LDA run on RuPBr in P-6m2 finished: net magnetic moment μ = 0.33 μB/atom
PBE run on C15 TiCo2 (remark: doubtful) finished: net magnetic moment μ = 0.33 μB/atom